DFT results

## H/O/TiN(111) with a full O layer on the next-layer N sites and an H:O ratio of 1:3, H sitting on O, HfCl4 adsorbed on a full inhibitor layer of 3-hexyne (bound by hexyne + H* → C6H11*; 3.1 per nm²), 1.62 nm² cell
optB88-vdW//r2SCAN+rVV10 results
remark: not checked against measurements
molecular adsorption energy (negative if bound): -0.56 eV